Simulation summary

PBE gives the (11-20) surface of AuCoAs2 in P-3m1 (7.7 Å film) a surface energy of 0.65 J/m².